DFT results

r2SCAN+rVV10 predicts that a surface Ru atom (bonded to O and 9 Ru, and to B of the adsorbate; 1.1 Å below the adsorbate-free surface's top heavy atom) beside intact adsorbed BH3 on (0001) face of ruthenium with 25% of its hcp hollows filled by oxygen in a 2×2 superstructure (adsorbate coverage of 0.99 per nm²) (remark: at best metastable, as a reacted form is lower) has an internuclear distance of the ruthenium-oxygen bond of 2.04 Å, a length of the shortest ruthenium–ruthenium bond of 2.60 Å, a maximum bond distance r_max(Ru–Ru) of 2.82 Å and a d(Ru–B_ads) of 2.17 Å.